Simulation summary

According to HSE06 (relaxed in HSE06), interstitial O in non-crystalline In-Ga oxide of metal ratio In:Ga = 1:1 (at a site where it rests at charge 0 as a peroxide ion, with O bonded to Ga at 2.00 Å, In at 2.16 Å, and O bonded to In at 2.22 Å, In at 2.34 Å, In at 2.53 Å) (remark: a learned potential made the glass; not checked against measurements, and a related check on crystals missed; the RPA puts such levels lower in energy; one site in one model; includes a lasting rearrangement of the glass) has a transition level below conduction band (0/-2) of 1.24 eV.
According to PBE0-D3(BJ)//ωB97X-D3(BJ), the gas-phase dissociative ionization e⁻ + LaCl3(py) → LaCl3⁺ + pyridine + 2 e⁻ (py: pyridine) (remark: not checked against measurements) has a thermochemical threshold energy at 0 K of 11.32 eV.
At the rev-vdW-DF2 level, the reaction MoP(PF3)* → MoP* + PF3* on Mo/N-terminated β-Mo2N(001) (remark: this method puts whole depositions too far uphill) shows a reaction energy (each species adsorbed separately) of 0.35 eV.
According to r2SCAN meta-GGA, a pair made of an iron-for-gallium substitution and lithium in an interstitial position in monoclinic Ga2O3 (in its lowest form at each charge) (remark: the supercell may bias an open shell's anisotropy; not checked against measurements) has a lowest principal value of the elastic dipole (positive if it expands the crystal) (charge 0) of 4.9 eV, a middle principal value of the elastic dipole (positive if it expands the crystal) (charge 0) of 10.4 eV and a highest principal value of the elastic dipole (positive if it expands the crystal) (charge 0) of 15.1 eV.
According to HSE06 on r²SCAN geometries, an In atom (bonded to 6 O; 3.57 Å from the defect) at interstitial H (charge -1; as H on metal; nearest metals Ga at 1.6 Å, In at 1.9 Å, Ga at 2.9 Å, Ga at 3.3 Å and In at 3.6 Å) in amorphous indium gallium oxide with an atomic In:Ga ratio of 1:2 (remark: such values missed their lab check, which had only other elements; a learned potential made the glass; usually not the lowest form at this charge) has a quadrupole coupling C_Q of ¹¹⁵In of -189 MHz.
At the r²SCAN with semicore states level, an O atom (bonded to 1 In and 2 Ga at 1.84 to 2.14 Å) in amorphous In-Ga-Zn-O (In:Ga:Zn = 1:4:1) (defect-free, quenched sample 8) (remark: such values missed their lab check; a learned potential made the glass) shows a quadrupole coupling C_Q of ¹⁷O of 5.30 MHz.
At the rev-vdW-DF2 level, dissociation of adsorbed Si3H8 into SiH3SiH2SiH2* and H* on Ni-terminated δ-Ni2Si(100) (lattice parameters b < a < c) bearing 13.4 Si atoms per nm² (1.05 nm² cell) (remark: this method missed its lab check on clean surfaces' barriers; the surface itself rearranges; it binds differently on the clean surface) shows an energy of the transition state less that on the clean surface, both relative to the gas of 3.43 eV.
At the r²SCAN + Landauer transport level, Ag at the Σ3(111)[1-10] symmetric tilt CTB of fcc Rh (substituting for Rh, 1.33 solute atoms per nm²) (remark: this method missed its lab check on pure metals' clean boundaries; may not be converged) shows a specific resistance added to the clean boundary's of 0.0568 fΩ m², a specific resistance of 0.131 fΩ m², a mean electron reflection probability of 22.4 % and a Landauer conductance per area of 1.718 ×10¹⁵ S/m².
At the rev-vdW-DF2 level, an ordered monolayer of the phosphonic acid C12H27O3P (R-PO(OH)2 → RPO3H* + H*, R = dodecyl, H* on a surface anion) on clean (110) facet of RuO2 (3.4 molecules per nm², 2 per cell) (remark: this kind of calculation missed its lab check; r2SCAN+rVV10's magnetism here may be an artefact; such changes were mostly too negative; a proton has passed between the heads, so the equation gives their average form; without spin, though the layer may be magnetic) shows a change in work function on coating of -0.44 eV.
At the HISS level, a Si dangling bond with two Si back bonds and one O back bond near the Si(001)/HfSiO4 interface after Cl addition (0.7 Å into the Si from interface 1, the upper (001) face of Si against HfSiO4) (remark: one site in one model; the site was built around H, so may be tight; a lower structure may be missing; not checked against measurements) shows a binding energy (positive if bound) relative to a free Cl atom (charge 0 before and after) of 3.93 eV, a binding energy (positive if bound) relative to a free Cl atom (Fermi level at the VBM of Si) of 3.44 eV, a binding energy (positive if bound) relative to a free Cl atom (Fermi level at mid-gap of Si) of 3.93 eV and a binding energy (positive if bound) relative to a free Cl atom (Fermi level at the CBM of Si) of 3.92 eV.
According to HSE06 ΔSCF on r²SCAN geometries, a pair made of a hafnium-for-zirconium substitution and fluorine in an interstitial position in monoclinic ZrO2 [P21/c] (charge -1, atom: Hf with 7 O at 2.05 to 2.26 Å, part of the defect) (remark: such values missed their lab check, which had only other elements; the frozen core may make Hf's shifts 10 to 20% too large) has a core-level Hf 4f binding-energy shift (relative to Hf on Zr's site at charge 0) of -0.18 eV.
According to harmonic transition-state theory on r²SCAN+rVV10//rev-vdW-DF2, the reaction Al(CH3CH(CH2)CH3)2(dmap)* → Al(CH3CH(CH2)CH3)2* + dmap* on Al-terminated Ni2Al3(10-11) (dmap: 1-dimethylamino-2-propoxide) (remark: the same calculation in rev-vdW-DF2 missed its lab check on barriers) has a log10 of the forward rate constant in s⁻¹ (200 °C) of 6.3, a log10 of the forward rate constant in s⁻¹ (300 °C) of 7.6, a log10 of the forward rate constant in s⁻¹ (400 °C) of 8.5, a log10 of the backward rate constant in s⁻¹ (300 °C, per site at unit coverages) of 3.3 and a log10 of the reaction probability per collision from the gas (300 °C) of 0.0.